First-principles data

Within optB88-vdW//rev-vdW-DF2, MoO2Cl2* + Zn* -> MoO2Cl* + ZnCl* on Mo (110) (remark: the same calculation in rev-vdW-DF2 missed its lab check; only an estimate, as no saddle converged) is found to have an activation energy relative to the separately adsorbed reactants of 0.63 eV.

Within RPBE//rev-vdW-DF2, the reaction Ru(tmm)* + O* → Ru(CH2C(CH)CH2)* + OH* on Ru(10-11) (tmm: trimethylenemethane) is found to have an activation energy relative to the separately adsorbed reactants of 1.55 eV.

CCHCHCCHCHC* + O* -> CCHCHCCHCC* + OH* on Rh (211) was studied in r2SCAN+rVV10//rev-vdW-DF2 (remark: the same calculation in rev-vdW-DF2 missed its lab check; the slab's lower magnetic state isn't used), where its activation energy relative to the separately adsorbed reactants equals 1.43 eV.